First-principles data

Task: estimate the r2SCAN result for La_Al–Al_i defect pair in Al2La (#227) (most stable configuration found).
Answer: relaxation volume V_rel calculated with a supercell of 96 lattice sites 59.6 Å3

Q: What does r2SCAN give for Zr on Mo's site in α-MoSi2 (I4/mmm) (remark: not checked against measurements)?
A: The V_rel is 8.2 Å3, the rate of change of formation energy with (001) in-plane biaxial tensile strain is -115 meV/% and the strain coefficient of the formation energy for uniaxial stress along [100], tension positive is -44 meV/%.

Task: estimate the DD-r²SCAN result for the silicon-carbon pair (Si_Al–C_N) in AlN (aluminium nitride) (lowest-energy configuration for each charge state) (remark: not checked against measurements).
Answer: defect relaxation volume for q = 0 0.2 Å3, biaxial strain coefficient of the formation energy, (001) plane, tensile strain positive, charge state q = 0 -1 meV/%, strain derivative of the defect formation energy for uniaxial stress along [100] (tensile strain positive), charge state 0, minimum over defect orientations -4 meV/% and maximum ∂E_form/∂ε over orientations, uniaxial tension along [100] with lateral relaxation, charge state 0 6 meV/%

Q: What does r2SCAN give for one O atom captured by the Al monovacancy in PtAl2 (platinum dialuminide) (#225) (3-fold Al-coordinated O, one Pt atom transferred from the Pt to the Al sublattice) (remark: rough, from a coarse k-mesh)?
A: The V_rel is -6.8 Å3.

Task: estimate the HSE06 result for scandium at the hafnium position in HfO2 (hafnium(IV) oxide) (#29) (lowest-energy configuration for each charge state) (remark: not checked against measurements).
Answer: relaxation volume in charge state -1 with the Fermi level at the valence band maximum 0.8 Å3, relaxation volume for q = -1, EF at the CBM -0.6 Å3, formation energy shift per percent of tensile biaxial (001) strain, q = -1, at EF = EV -5 meV/% and strain coefficient of the formation energy for uniaxial stress along [100], tension positive, charge state q = -1, EF = VBM 21 meV/%

Q: What does r2SCAN give for a substitutional scandium dopant in W (wolfram) (#229)?
A: The relaxation volume V_rel calculated with a supercell of 216 lattice sites is 2.5 Å3, the shortest defect–W distance is 2.79 Å and the QTAIM charge of the Sc defect atom is 1.40 e.

Task: estimate the HSE06 result for the hydrogen-boron pair (H_i–B_Si) in α-quartz silicon(IV) oxide (lowest-energy configuration for each charge state) (remark: not checked against measurements).
Answer: relaxation volume in charge state +1 with the Fermi level at the valence band maximum -14.7 Å3 and relaxation volume for q = +1, EF at the CBM 2.1 Å3

Q: What does r2SCAN give for the carbon-carbon pair (C_i–C_i) in C (carbon) (#227) (lowest-energy configuration for each charge state)?
A: The relaxation volume in charge state +1 with the Fermi level at the valence band maximum is 19.3 Å3, the relaxation volume for q = +1, EF at the CBM is 20.1 Å3, the minimum dE_f/dε over defect orientations for biaxial tensile strain in the (001) plane, q = +1, EF at the VBM is -1025 meV/%, the (dE_f/dε_∥)_max over orientations, (001) biaxial strain, tension positive, q = +1, EF = E_VBM is -857 meV/%, the strain sensitivity of the defect formation energy under [110] uniaxial tensile stress, signed minimum over orientations (q = +1, Fermi level at VBM) is -855 meV/% and the maximum strain derivative of the defect formation energy over orientations, uniaxial tension along [110], charge state +1, Fermi level at the VBM is -109 meV/%.

Q: What does r2SCAN give for hafnium at the lanthanum position in hexagonal lanthanum sesquioxide (#164) (lowest-energy configuration for each charge state) (remark: not checked against measurements)?
A: The relaxation volume in charge state +1 with the Fermi level at the valence band maximum is -1.5 Å3, the relaxation volume for q = +1, EF at the CBM is -1.2 Å3, the formation energy shift per percent of tensile biaxial (001) strain, q = +1, at EF = EV is 182 meV/%, the strain sensitivity of the defect formation energy under [100] uniaxial tensile stress, signed minimum over orientations (q = +1, Fermi level at VBM) is 35 meV/% and the maximum strain derivative of the defect formation energy over orientations, uniaxial tension along [100], charge state +1, Fermi level at the VBM is 35 meV/%.

Q: What does HSE06 give for interstitial Fe in 3C-SiC (F-43m) (in the lowest form on its migration path) (remark: not checked against measurements)?
A: The defect relaxation volume for q = 0 is 9.6 Å3.

Task: estimate the DD-r²SCAN result for the lithium-chlorine pair (Li_Ga–Cl_O) in beta-gallium sesquioxide (#12) (lowest-energy configuration for each charge state) (remark: not checked against measurements).
Answer: defect relaxation volume for q = 0 9.1 Å3

Task: estimate the DD-r²SCAN result for gold at the silicon position in beta-trisilicon tetranitride (lowest-energy configuration for each charge state) (remark: not checked against measurements).
Answer: relaxation volume in charge state -3 with the Fermi level at the valence band maximum 14.5 Å3, relaxation volume for q = -3, EF at the CBM 7.7 Å3, formation energy shift per percent of tensile biaxial (001) strain, q = -3, at EF = EV -346 meV/%, strain sensitivity of the defect formation energy under [100] uniaxial tensile stress, signed minimum over orientations (q = -3, Fermi level at VBM) -195 meV/% and maximum strain derivative of the defect formation energy over orientations, uniaxial tension along [100], charge state -3, Fermi level at the VBM 22 meV/%